Computed values

the gas-phase dissociative ionization e⁻ + NbCl4(NEtMe) → NbCl4 + NEtMe⁺ (rearranged) + 2 e⁻ by r2SCAN-D4//ωB97X-D3(BJ) (remark: not checked against measurements) → thermodynamic threshold (T = 0 K) 7.83 eV
the transition state of the gas-phase silylation IrCl3 + SiH2Cl2 → Ir(SiHCl2)Cl2 + HCl, triplet path, step 1 of 2 by ωB97X-D3(BJ) → unsigned imaginary frequency ν_i 155 1/cm, length of the additional Ir-H bond between the two reactants 1.63 Å, Ir–H Mayer BO (additional inter-reactant bond) 0.59, Σq_Hirshfeld (atoms of reactant 1) -0.09 e, net spin population on the first reactant fragment 1.98
Sc/P co-doped tetragonal HfO2 (P42/nmc) with 9.38% Sc and 9.38% P on the cation sites, stress-free, one quasi-random Hf26Sc3P3O64 cell by HSE06 on r2SCAN+rVV10 geometries (remark: the same calculation in r2SCAN+rVV10 missed its lab check; the tetragonal cell is distorted, and is tetragonal only on average) → energy difference from the polar Pca2_1 phase, E − E(Pca2_1) -125.8 meV per formula unit
clean Mo(110), band of the W-F stretch of F bonded to W (one mode per cell) at the reacting site after the step WF4* → WF3* + F* (earlier: WF6 dissociates at its bond to F, then the fragment gives F to the face), 1.1 nm² cell by PBEsol (remark: the product may have lower forms) → mean internuclear distance r of the bonds taking part in the stretch 1.897 Å
Si(110):F (1 F per top Si), etch step F2(g) → F (on a further Si) + F (on the site's neighbour Si), with the surface's Si-Si parted (the first reaction of F2 near the Si-Si chain bond of (*Si)(*SiF)2SiF), 1.25 nm² cell by r2SCAN+rVV10 → scissile F–F bond length in the transition-state geometry 1.45 Å
MoN in Pnma, B trapped at a vacancy of Mo, B next to 3 N, including the vacancy's formation, B taken from B2H6 with release of H2, removed Mo referred to the pure element by PBEsol on rescaled r2SCAN geometries (remark: not checked against measurements; the defect's cell may have distorted, which slightly raises its energy) → solution energy without ZPE correction 2.00 eV, impurity solution energy after r2SCAN zero-point correction 1.72 eV
cubic C in Fd-3m, substitutional Cl, net spin 2 μB at charge -1 and 1 μB at charge -2 by HISS (remark: such values missed their lab check) → emission linewidth at 0 K for hole capture by the -2 charge state 0.27 eV
hexagonal La2O3 in P-3m1, N on O's site next to N on O's site, charge +3, spin 1/2, on the O site with 4 La at a mean 2.39 Å and the O site with 4 La at a mean 2.39 Å, about Ci symmetry, nucleus: N with 1 N at 1.18 Å and 4 La at 2.58 to 2.99 Å, part of the defect and with the most spin, mean of 2 alike by PBEsol on HSE06 geometries → isotropic ¹⁴N hfcc 1.66 MHz, ¹⁴N dipolar HFCC A_dip (A∥ = A_iso + 2A_dip) 19.5 MHz, e²Qq/h (¹⁴N) 4.49 MHz, integrated spin magnetization in the atom's Voronoi volume 0.379 electrons